With transition-state theory on optB88-vdW//r2SCAN+rVV10, we obtain for tricarbonyl(cycloheptatriene)molybdenum adsorbed on methylated amorphous SiO2 (a model of SiOCH), with 2.8 Si-CH3 and 1.4 OH per nm² (1.45 nm² cell, gas at 10 Pa) (remark: not checked against measurements; one patch of a glass that a learned potential made; the slab may have a lower form) a log10 of the equilibrium fractional coverage by the intact molecule at 250 °C, ignoring reactions of -5.9.